Compound  Symmetry  Case  Functional  Remark  Result  measured
FeCl4  Cmmm  neutral Fe vacancy, 40-atom cell, Fe-rich  SCAN+rVV10  doubtful: it includes the strain energy of another functional's geometry  E_form 4.0 eV  -
Mg8Si3Ge  Pm-3m  -  PET-OMat-S (machine-learned potential)  -  Hill shear modulus 44.82 GPa; Hill-averaged Young's modulus 108.3 GPa; ω_max(Γ) of the simulation cell 321.6 cm^-1; Mg2Ge–Mg2Si mixing energy (Fm-3m endmembers as reference) -0.557 meV/atom; Poisson's ratio from the Hill-averaged bulk and shear moduli 0.208; v_L (polycrystal) 7.346 km s⁻¹  -
ZnTe (zinc telluride)  F-43m  tungsten at the zinc position (W_Zn), sublattice concentration 1/16  MN15  -  calculated gap between the highest occupied and lowest unoccupied levels 2.334 eV  -
Zr4N3  I4/mmm  neutral native nitrogen interstitial (N_i), in the nitrogen-rich limit, using a cell of 35 atoms  DFT (PBEsol)  -  E_form -4.1 eV  -
Al3Cr(0001) slab  P63/mmc  9.1 Å slab  WC  -  calculated bandgap energy 0.0 eV  -
NiO (nickel oxide)  P42/mmc  -  DFT (r2SCAN)  -  lattice constant a 2.789 angstrom; c 4.960 angstrom; crystallographic density D_x 6.428 g/cm^3; mean NN distance 1.866 angstrom; average distance between Ni and its 4 nearest neighbours 1.866 angstrom  NiO (NaCl type, Fm-3m): density 6.8 g/cm³ (pycnometry)
CuAg3  P-6m2  zinc at the copper position (Zn_Cu), sublattice concentration 1/9  DFT (r2SCAN)  -  substitution energy E_sub -0.4 eV  -
IrGaGe2  Cmcm  (110) surface, 3.6 Å film  DFT (PBEsol)  -  surface formation energy 1.0 J/m2  -